Computed values

Q: What does GGA-PBEsol give for HfTi3O8 (space group Cm)?
A: The cell volume per atom is 12.0 Å3/atom.

Task: estimate the r²SCAN result for HgPbTe<sub>2</sub> (space group R-3m).
Answer: cell volume per atom 31.4 Å3/atom

Task: estimate the PET-OMat-S (machine-learned potential) result for Cd<sub>2</sub>SSe (space group P4/mmm).
Answer: cell volume per atom 22.3 Å3/atom

Q: What does GGA-PBE give for Y2InN3 (space group C2/m)?
A: The cell volume per atom is 14.2 Å3/atom.

Q: What does PET-OMat-S (machine-learned potential) give for AlGaAs<sub>2</sub> (space group P3m1) ((0001)-plane biaxial strain: +3%)?
A: The cell volume per atom is 24.8 Å3/atom.

Task: estimate the GGA-PBEsol result for Pt<sub>6</sub>GeSi<sub>2</sub> (space group P31m) (external pressure of 8 GPa).
Answer: cell volume per atom 14.2 Å3/atom

Q: What does r²SCAN give for PbSrHf2O6 (space group P4/mmm)?
A: The cell volume per atom is 13.9 Å3/atom.

Task: estimate the PET-OMat-S (machine-learned potential) result for Ni<sub>2</sub>Pt<sub>2</sub>GeSi<sub>3</sub> (space group Pm) ((001)-plane biaxial strain: +1.6%).
Answer: cell volume per atom 14.3 Å3/atom